{"formula": "In3P2As", "sg": "Imm2", "case": "(100) surface, 4.2 Å film", "xc": "DFT-LDA", "E_vac − E_CBM [eV]": 3.88}
{"formula": "ordered Ge0.5Si0.5O2(110)", "sg": "C2221", "case": "10.0 Å film", "xc": "DFT-LDA", "E_vac − E_CBM [eV]": 4.62}
{"formula": "AgPS3(110)", "sg": "C2/m", "case": "22.6 Å film", "xc": "GGA-PBE", "E_vac − E_CBM [eV]": 4.32}
{"formula": "SrBiS2F", "sg": "P4/nmm", "case": "sheet, 2 layers", "xc": "DFT-LDA", "remark": "doubtful: the k-points may have missed a band edge, or a crossing of bands", "E_vac − E_CBM [eV]": 4.81}
{"formula": "chalcopyrite zinc tin phosphide(110)", "sg": "I-42d", "case": "7.9 Å film", "xc": "PBEsol+D3", "E_vac − E_CBM [eV]": 4.55, "expt.": "ZnSnP2 (chalcopyrite, I-42d): electron affinity 4.25 eV"}
{"formula": "orthorhombic tridymite (silica)", "sg": "C2221", "case": "(110)-oriented surface, 13.1 Å film", "xc": "GGA-PBE", "E_vac − E_CBM [eV]": 4.73, "expt.": "SiO2 (phase not stated): electron affinity 0.9 eV"}
{"formula": "NaBiSe2(001)", "sg": "Fd-3m", "case": "15.1 Å film", "xc": "GGA-PBEsol", "E_vac − E_CBM [eV]": 3.61}
{"formula": "corundum-type indium oxide(0001)", "sg": "R-3c", "case": "7.3 Å film", "xc": "r²SCAN", "E_vac − E_CBM [eV]": 4.84, "expt.": "In2O3 (Ia-3): electron affinity 4.5 eV"}
{"formula": "Ga2BSbAs2(11-20)", "sg": "P3m1", "case": "5.8 Å film", "xc": "HSEsol", "E_vac − E_CBM [eV]": 4.81}
{"formula": "Sc2InN3(001)", "sg": "Immm", "case": "19.2 Å film", "xc": "GGA-PBEsol", "E_vac − E_CBM [eV]": 3.32}
{"formula": "ordered InAs0.5P0.5(11-20)", "sg": "P3m1", "case": "4.2 Å film", "xc": "r²SCAN+rVV10", "E_vac − E_CBM [eV]": 3.52}
{"formula": "Pb3SnO4", "sg": "Pm", "case": "sheet, 2 layers", "xc": "rev-vdW-DF2", "remark": "doubtful", "E_vac − E_CBM [eV]": 3.49}